Calculated properties

clean diamond(100)-(2×1) surface with symmetric dimers, C atom (in CH2AlCl; bonded to 2 H and Al, and to C of the surface) of reacted AlMe2Cl (split into CH2AlCl (on C), CH3 (on C) and H (on C)), at a coverage of 0.99/nm² / r2SCAN+rVV10 (remark: other products may be lower) / shortest C-H bond distance 1.09 Å / maximum bond distance r_max(C–H) 1.10 Å / C–Al bond length 1.96 Å / C–C(surface) bond distance 1.54 Å / height h above the top non-H atom of the adsorbate-free slab 1.6 Å
amorphous In-Zn mixed oxide with a molar In-to-Zn ratio of 2:1, O atom (bonded to 1 In and 2 Zn; 2.63 Å from the defect) at interstitial H (charge -1; as a hydroxyl; nearest metals Zn at 2.3 Å, Zn at 2.4 Å, Zn at 2.7 Å, In at 2.7 Å and In at 3.0 Å) / LAK on r2SCAN geometries (remark: such values missed their lab check; a learned potential made the glass; it may ionize in a larger cell; metals trap two of the electrons, and in HSE06 such forms are almost never as stable as charge +1; the sign means little, as η is near 1) / ¹⁷O C_Q -5.06 MHz
Si₂N₂O (#36), Mn at the Si position, net magnetization 4 μB (q = -1), 5 μB (q = -2) / DFT-r2SCAN (remark: such barriers missed their lab check, and real ones can be far lower) / classical barrier for electron capture at charge state -1 (configuration-coordinate diagram) 0.42 eV / electron capture barrier from Marcus theory (initial charge state -1) 0.38 eV / Marcus hole-capture barrier, q = -2 1.60 eV
a free-standing (101) film of 6 cation layers cut from tetragonal (P42/nmc) ZrO2, indexed on a 3.6 × 3.6 × 5.2 Å cell, bare, doped with 1 Ta for Zr and 1 N for O per 45 Å² cell, dopants in the second cation layer / one-shot HSE06 on r2SCAN+rVV10 orbitals and geometries (remark: the same calculation in r2SCAN+rVV10 missed its lab check) / segregation energy relative to the film centre, negative if favourable -0.316 eV per Ta
amorphous In-Zn mixed oxide with a molar In-to-Zn ratio of 5:1, O atom (bonded to 3 In and 1 Zn at 2.05 to 2.28 Å), quenched structure 6, no defects / r2SCAN with semicore states (remark: such values missed their lab check; a learned potential made the glass) / ¹⁷O C_Q 2.48 MHz
low-density amorphous InGaZnO₄ (5.24 g/cm³), O atom (bonded to 1 In, 1 Ga and 1 Zn; 3.94 Å from the defect) at interstitial H (charge +1; as a hydroxyl; nearest metals Zn at 2.5 Å, Zn at 2.6 Å, Ga at 3.3 Å, Zn at 3.4 Å and In at 3.4 Å) / HSE06 on r2SCAN geometries (remark: such values missed their lab check; a learned potential made the glass; includes a lasting rearrangement of the glass) / ¹⁷O C_Q 4.95 MHz
monoclinic HfO₂ (-111) surface, originally unterminated, in which S replaces O at 0.8 per square nanometre, recoil ejection of Hf from the surface, out-of-plane outward kick to Hf, surface bonds 5 Hf-O and 1 Hf-S, 1.13 Å below the highest atom, 1.31 nm² cell, T 0 K / r2SCAN molecular dynamics (remark: not checked against measurements; it passes close to another atom) / threshold energy for recoil ejection of Hf in the form of HfOS 17.3 eV
CaMgSi₂O₆ in non-crystalline form, one He atom, at one cell's bottleneck, in a ring of 3 Ca, 1 Mg, 2 Si and 6 O atoms, centred 1.56 Å from the nearest atom of the undisturbed glass, closest contact He to O 2.15 Å, at the transition state / r2SCAN+rVV10 (remark: a learned potential made the glass; bonds of the glass change) / He Bader charge -0.03 e / maximum host-atom displacement 0.61 Å / strain energy stored in the glass 0.37 eV
amorphous In-Ga mixed oxide with a molar In-to-Ga ratio of 2:1, O atom (bonded to 3 In and 1 Ga; 3.86 Å from the defect) at an O vacancy holding one H (charge +1; as H on metal; the missing O was bonded to 4 In; nearest metals In at 2.0 Å, In at 2.2 Å, In at 2.3 Å, In at 2.6 Å and In at 3.6 Å) / HSE06 on r2SCAN geometries (remark: such values missed their lab check; a learned potential made the glass) / ¹⁷O C_Q -2.01 MHz
a-SiO₂ with 4.1 F atoms/nm², etch step (*O)3SiF + HF(g) + H2O(g) → (*O)2SiF2 + *OH + H2O(g) (HF breaking the Si-O back bond, with H2O as the proton's relay), cleavage of the 1.64 Å bond of the Si initially coordinated by F at 1.56 Å and O at 1.61, 1.62 and 1.64 Å, cell area 1.45 nm² / r2SCAN+rVV10 (remark: one patch of a glass that a learned potential made; one site of one small amorphous model; the surface is metastable, as it has a lower form) / ZPE correction to the activation energy from the adsorbed state -0.03 eV / change in zero-point energy from the separated reactants to the transition state 0.14 eV / ZPVE correction to ΔE_coads of the two molecules in the pre-reaction state 0.17 eV / zero-point contribution to ΔE_rxn from separated reactants to separated products 0.08 eV
SiH3 adsorbed on Rh(211) precovered with 1.7 hfac per nm², 1.78 nm² cell, hfac: hexafluoroacetylacetonate / r2SCAN+rVV10//rev-vdW-DF2 (remark: the same calculation in rev-vdW-DF2 missed its lab check on clean surfaces; an adsorbed state may be short-lived; the layer has a lower arrangement that the search missed; the search may have missed a lower arrangement of the layer; the slab's lower magnetic state isn't used) / formation energy (reference species: SiH₄(g), H₂(g)) -2.77 eV
beta-Si₃N₄ (10-10) (clean surface), C atom (in C6H6N; bonded to N and 2 C) of reacted aniline (split into C6H6N (on Si) and H (on N)), at a coverage of 0.76/nm² / r2SCAN ΔSCF on r2SCAN+rVV10 geometries (remark: not checked against measurements; other products may be lower; less sure, as electrons probably drifted into a level that the hole pulls down) / C 1s binding energy minus that of C attached to N and 2 C in gas-phase C₆H₅NH₂ 0.97 eV / final-state (screening) part of the C 1s shift (relative to C bonded to N and 2 C in gaseous aniline) -1.62 eV
otherwise hydrogen-covered silicon (110) face, band of the Si-H stretch of SiH bonded to three Si (one mode per cell) beside the reacting site before the step SbH3(g) → SbH2* + H* (at two bonded surface atoms (bare Si and bare Si)), A_cell = 1.3 nm² / DFT-PBEsol / band position (harmonic approximation) 2091 cm⁻¹
interstitial H atom near the interface of a HfO₂ layer on Ge(001), 5.3 Å into the Ge from interface 2, lower (001) face of Ge against HfO₂, bonded to 2 Ge at charge +1 and to 1 Ge at charge -1 / HISS (remark: one site in one model; shallow levels aren't counted; its depth differs with its charge) / equilibrium trap charge state with EF at Ev of Ge 1 e / stable charge q with the Fermi energy at the bottom of the Ge conduction band -1 e
a-InGaZnO (In:Ga:Zn = 3:2:1), O atom (bonded to 1 In, 2 Ga and 1 Zn; 2.44 Å from the defect) at interstitial H (charge -1; as a hydroxyl; nearest metals Ga at 2.4 Å, In at 2.8 Å, Zn at 2.9 Å, Zn at 3.0 Å and Ga at 3.6 Å) / HSE06 on r2SCAN geometries (remark: such values missed their lab check; a learned potential made the glass; it may ionize in a larger cell; metals trap two of the electrons, and in HSE06 such forms are almost never as stable as charge +1; includes a lasting rearrangement of the glass) / ¹⁷O C_Q 2.34 MHz
SiO2 on 4H-SiC(11-20), Si atom (bonded to 3 O at 1.60 to 1.85 Å and 1 C at 1.88 Å; 2.5 Å from the defect's centre; 1.0 Å into the amorphous SiO2 from the interface) at an O vacancy (charge +2; 1.7 Å into the amorphous SiO2 from the interface) in a stack / r2SCAN ΔSCF on HSE06 geometries (remark: atoms' shifts narrowly missed their lab check; one small model of the interface; a bond of the stack has broken; a final state kept from drawing electrons into an empty level; the frozen core made Si's shifts 12% too large in test molecules) / Si 2p binding energy shift with respect to the same atom without the defect 1.82 eV